{"formula": "Sn3Ge3Se5Te", "sg": "P4mm", "xc": "LDA", "remark": "doubtful: the gap is so narrow that the bands may be inverted", "effective mass of electrons [m0]": 0.17}
{"formula": "C7H8Te", "sg": "P21", "xc": "LDA", "calculated smallest direct gap [eV]": 2.563}
{"formula": "Cd3Pb2Se4Te", "sg": "R3m, no. 160", "xc": "BEEF-vdW", "remark": "doubtful: the gap is so narrow that the bands may be inverted", "hole effective mass m_h* harmonically averaged over directions [m0]": 0.313}
{"formula": "Cr3Au", "sg": "Pm-3n, no. 223", "xc": "WC", "incompressibility [GPa]": 264}